Simulation summary

intermetallic Mg4La6GaSn [Cmmm, orthorhombic], 2:2 superlattice / PBEsol / mean Ga–neighbor distance (12 nearest neighbors) 3.462 Å
intermetallic Cr2Co2AlGa [Amm2, orthorhombic], 1:1 superlattice / PBEsol / mean Ga–neighbor distance (12 nearest neighbors) 2.575 Å